{"compound": "LaY2RhPd2Al3", "space_group": "Amm2", "method": "WC", "average DOS within approximately ±0.2 eV of the Fermi level [states/eV per atom]": 0.703}
{"compound": "VMnCo6", "space_group": "No. 187", "method": "DFT-PBEsol", "average DOS within approximately ±0.2 eV of the Fermi level [states/eV per atom]": 1.256, "Voigt–Reuss–Hill shear modulus [GPa]": 154.7, "E_Hill [GPa]": 394.2, "elastic modulus C11 [GPa]": 515.0, "elastic modulus C12 [GPa]": 187.7, "elastic modulus C13 [GPa]": 159.3}
{"compound": "TaMo3Pt2Co2", "space_group": "No. 42", "method": "HSE12s", "remark": "doubtful: the k-mesh, or the interpolation on it, may be too coarse", "average DOS within approximately ±0.2 eV of the Fermi level [states/eV per atom]": 0.376}
{"compound": "HfV2SiC4", "space_group": "No. 156", "system": "at 16 GPa", "method": "hybrid DFT (HSE06)", "average DOS within approximately ±0.2 eV of the Fermi level [states/eV per atom]": 0.322}
{"compound": "Ge3Si3C4", "space_group": "R3m", "system": "at 1 GPa", "method": "r2SCAN+rVV10", "average DOS within approximately ±0.2 eV of the Fermi level [states/eV per atom]": 0.197}
{"compound": "SnMoSe4", "space_group": "Cm", "system": "at 8 GPa", "method": "DFT (LDA)", "average DOS within approximately ±0.2 eV of the Fermi level [states/eV per atom]": 0.332}
{"compound": "La2BiAs", "space_group": "No. 123", "method": "HSEsol", "average DOS within approximately ±0.2 eV of the Fermi level [states/eV per atom]": 0.057}
{"compound": "Hf4TiMo", "space_group": "No. 38", "method": "HSE12s", "average DOS within approximately ±0.2 eV of the Fermi level [states/eV per atom]": 0.790}